Calculated properties

DFT (PBE) predicts that TiTaSiGe in Cm has a volume per atom of 16.1 Å^3/atom.
r2SCAN meta-GGA predicts that rhombohedral Pt2Bi3Sb(0001) surface in R-3, #148 (11.9 Å thick layer) has a surface formation energy of 1.01 J/m².
r2SCAN meta-GGA predicts that a v(Al)^× center (site 2 of 2) in monoclinic In2GaAl3As6 in C2/m, #12 (cell size N_atoms = 36) has an average DOS within approximately ±0.4 eV of the Fermi level of 0.211 states/eV per atom.
HSE06+D4 gives monoclinic ordered AlP0.5As0.5 in Cm, #8 a calculated energy gap of 2.14 eV.
DFT (PBEsol) predicts that orthorhombic BaCa2As2 in Cmc2_1, #36 has a lattice parameter along the a axis of 4.626 Å, a lattice constant b of 18.46 Å, a unit-cell edge length c of 7.059 Å, a ρ of 4.046 g cm⁻³, a mean nearest-neighbour distance of 2.996 Å and a minimum interatomic distance of 2.800 Å.
r2SCAN meta-GGA gives Al substituting for Ge (site 5 of 5) in SiGe5N8 in Pm (1 in 10) a lattice parameter along the a axis of 7.981 Å, a lattice constant b of 3.042 Å, a unit-cell edge length c of 8.003 Å, an average distance from the impurity site to the 4 nearest atoms of 1.853 Å and a lattice volume change on a per-atom basis of 0.301 %.
DFT (PBEsol) predicts that a v(O)^× center (site 5 of 6) in trigonal CaZnO2 in P3m1, #156 (cell size N_atoms = 36) has a calculated maximum bandgap in the neighbourhood of the Fermi energy of 0.935 eV and a calculated ε(lowest unoccupied) − ε(highest occupied) of 0.818 eV.
HSE06@PBE predicts that rhombohedral tungsten disulfide has a calculated energy gap of 1.35 eV. Experimentally, it has an optical gap of 2.07 eV (3R).
LAK gives a Cs(K) center in Laves phase KBi2 (1 out of 8) (remark: doubtful: the k-mesh, or the interpolation on it, may be too coarse) an average DOS within approximately ±0.4 eV of the Fermi level of 0.257 states/eV per atom.
DFT (PBEsol) gives a v(Ca)^× center in trigonal Ca3Ag3PAs2 in P3, #143 (27-atom simulation cell, with respect to the elemental phases) a formation enthalpy of 3.74 eV.
rVV10 predicts that a 2D sheet of tetradymite-type Sb2SeTe2 in R-3m, #166 (thickness 1 layer) has a CBM depth below vacuum of 4.54 eV.
DFT (PBE) predicts that monoclinic Na4SiGeO6 in Cm, #8 has an average nearest-neighbor distance for oxygen atoms of 1.687 Å.
BLYP predicts that hexagonal molybdenum mononitride(10-10) surface in P6_3/mmc, #194 (12.3 Å thick layer) (remark: doubtful: it includes the strain energy of another functional's geometry) has a surface formation energy of 1.53 J/m².
r2SCAN+D3(BJ)-ATM predicts that MgZnSSe in P3m1 has a Voigt–Reuss–Hill shear modulus of 23.21 GPa, a Hill Young's modulus EH of 62.12 GPa, a single-crystal elastic constant C11 of 99.26 GPa, a single-crystal elastic constant C12 of 51.41 GPa, a single-crystal elastic constant C13 of 41.66 GPa and a single-crystal elastic constant C33 of 106.6 GPa.
DFT (PBE) gives a neutral In vacancy in ScZnInO4 in Imma (28-atom cell) an average outward relaxation of the first-neighbor shell around the defect of 0.180 Å and a maximum host-atom displacement of 0.197 Å.
DFT (PBE) predicts that the (010) surface of CoAs2 in P21/c (8.7 Å film) (remark: doubtful) has an electron work function of 4.83 eV.
r2SCAN meta-GGA gives Ba substituting for K in K3B2Nb3O12 in P31m (1 in 6) (remark: doubtful: two programs disagree under PBEsol) a substitution energy of -1.95 eV.
r2SCAN meta-GGA gives a v(Zr)^× center in rhombohedral ZrAg in R-3m, #166 (cell size N_atoms = 32) an average outward relaxation of the first-neighbor shell around the defect of -0.086 Å and a maximum host-atom displacement of 0.605 Å.
PET-OMAD-S (machine-learned potential) gives cubic ordered Sn0.125Si0.875 in P-43m, #215 a volume per atom of 21.6 Å^3/atom.
r2SCAN meta-GGA predicts that monoclinic NbVO5(010) surface in Cm, #8 (7.4 Å thick layer) has a mean nearest-neighbour distance of 1.726 Å, a separation of the film's two opposite outermost atomic planes of 6.322 Å and a minimum interatomic distance of 1.594 Å.
HSE06@PBE gives tetragonal Cs3BrI2(110) surface in P4/mmm, #123 (6.3 Å thick layer) a calculated energy gap of 4.59 eV.
PBE+D3 gives monoclinic Al6As5P(010) surface in Cm, #8 (18.1 Å thick layer) (remark: doubtful: it includes the strain energy of another functional's geometry) a surface formation energy of 0.91 J/m².
DFT (PBE) predicts that monoclinic magnesium metasilicate(100) surface in C2/m, #12 (5.2 Å thick layer) has an ionization potential (IP) of 6.36 eV.
PW91 predicts that palladium(111) surface (13.4 Å thick layer) has a calculated energy gap of 0.00 eV. Measurements on bulk Pd (Fm-3m) find a band gap of 0 eV (a metal, no gap).
DFT-LDA predicts that orthorhombic TiMoN(110) surface in Imma, #74 (7.4 Å thick layer) (remark: doubtful: it includes the strain energy of another functional's geometry) has a surface formation energy of 3.24 J/m².
MACE-MPA-0 (machine-learned potential) gives an Al(Zn) center in schafarzikite-type zinc antimonite (1 out of 4) a substitution energy of -3.57 eV.
PET-MAD-S 1.6 (machine-learned potential) gives hexagonal Zr6VTe2 in P-62m, #189 a volume per atom of 21.7 Å^3/atom.
r2SCAN+D3(BJ) gives a sheet of WMoS3Se in Cm (1 layer) (remark: doubtful) a CBM depth below vacuum of 4.30 eV.
r2SCAN meta-GGA predicts that Sc2AlB5N8 in Cm has a conduction-band effective mass of 0.94 m_0.
r2SCAN meta-GGA predicts that trigonal MgAl2 in P-3m1, #164 (remark: doubtful) has an average DOS within approximately ±0.4 eV of the Fermi level of 0.347 states/eV per atom.
DFT-LDA gives a H(i)^× center in o-hafnia in Pca2_1, #29 (O-rich limit, 24-atom supercell) (remark: doubtful: it includes the strain energy of another functional's geometry) a formation enthalpy of 2.30 eV.
HSE06 hybrid DFT predicts that a sheet of In2Ga2TeSe3 has a calculated energy gap of 2.35 eV.